Task: estimate the r²SCAN+rVV10 result for the reaction MgCp2 → Mg(C5H5)* + C5H5* (dissociative adsorption) on clean TiN(100) (1.16 nm² supercell) (remark: a structure isn't fully relaxed).
Answer: change in the product's energy relative to the separated reactants on including ZPE -0.04 eV

Q: What does r²SCAN+rVV10 give for the reaction GaCl3(g) → GaCl2* + Cl* (dissociative adsorption; GaCl2 goes to the Sb atom and Cl to the Al atom) at two bonded surface atoms (bare Al and bare Sb) on AlSb(110) clean surface (1.61 nm² supercell) (remark: other bonds change too)?
A: The change in the product's energy relative to the separated reactants on including ZPE is 0.02 eV.